| Compound | System | Theory | Remark | C_Q(¹⁷O) [MHz] | Asymmetry parameter η of the electric field gradient tensor |
|---|---|---|---|---|---|
| a-InGaZnO₄ (cooling rate 3 K/ps) | O atom (bonded to 1 In, 1 Ga and 1 Zn; 3.57 Å from the defect) at interstitial H (charge +1; as a hydroxyl; nearest metals Zn at 2.3 Å, In at 2.7 Å, In at 2.7 Å, In at 2.8 Å and Zn at 3.0 Å) | DFT (r2SCAN) | such values missed their lab check; a learned potential made the glass | 4.57 | 0.44 |